formula & symmetry & system & functional & remark & energy of formation [eV per atom] \\
\hline
Ni$_{2}$Nb$_{3}$ & #139 & - & r²SCAN & - & -0.09 \\
SnTaSSe$_{3}$ & #6 & isolated sheet, 1-layer slab & rVV10 & - & -0.49 \\
Sn$_{4}$Cu$_{4}$Pd$_{7}$Ni & #215 & - & PBEsol & - & -0.38 \\
CsCNSe & #62 & - & SCAN+rVV10 & doubtful: it includes the strain energy of another functional's geometry & -0.48 \\
Ge3SnSi4 & Cm & - & PBEsol & - & 0.04 \\
Co$_{8}$W & #139 & - & r2SCAN-L & doubtful: it includes the strain energy of another functional's geometry & 0.08 \\
AgSeO3 & #11 & freestanding sheet, 1-layer slab & MACE-MPA-0 (machine-learned potential) & doubtful: it includes the strain energy of another functional's geometry & -0.57 \\
Pt$_{5}$PdYb$_{2}$ & #139 & - & OFR2 & - & -0.87 \\
Ga$_{3}$RhCa & #107 & - & LDA & doubtful: it includes the strain energy of another functional's geometry & -0.57 \\
SnHf$_{3}$O$_{8}$ & #215 & - & WC & doubtful: it includes the strain energy of another functional's geometry & -3.08 \\
TiHfSSe$_{3}$ & #6 & - & N12 & doubtful: it includes the strain energy of another functional's geometry & -1.17 \\
AlCuAg$_{2}$ & #99 & - & PBEsol & - & -0.09 \\
CuAg$_{3}$ & #187 & - & HSE06 & doubtful: it includes the strain energy of another functional's geometry & 0.07 \\
In$_{3}$Pt$_{2}$La$_{3}$ & #189 & - & r2SCAN+SOC & doubtful: it includes the strain energy of another functional's geometry & -0.94 \\
AlIn$_{5}$AsP$_{5}$ & #146 & - & PET-OMAD-S (machine-learned potential) & - & -0.25 \\
Na4CdAs2 & R-3m & - & LDA & doubtful: it includes the strain energy of another functional's geometry & -0.38 \\
Ni$_{2}$Pr$_{2}$O$_{3}$N & #69 & - & PBEsol & - & -1.92 \\
Hf2TaMoSi2 & Pmc21 & - & rMS-RPBEl & doubtful: it includes the strain energy of another functional's geometry & -0.72 \\
Bi$_{4}$In$_{8}$SeS$_{3}$ & #21 & - & PBEsol & - & -0.21 \\
AlCuPt$_{2}$ & #139 & - & MACE-MPA-0 (machine-learned potential) & - & -0.71 \\
HfBa$_{2}$OS$_{3}$ & #71 & - & PBEsol & - & -2.36 \\
Mo3TeSSe4 & Cm & - & optB88-vdW & doubtful: it includes the strain energy of another functional's geometry & -0.62 \\
MoAlSb & I4mm & - & HSE06 & doubtful: it includes the strain energy of another functional's geometry & -0.22 \\
Y2HfN3 & I4/mmm & - & PBEsol & - & -1.86 \\